## VPt2, (001) film, about 13 Å thick
DFT-PBE results
average DOS within approximately ±0.2 eV of the Fermi level: 1.167 states/eV per atom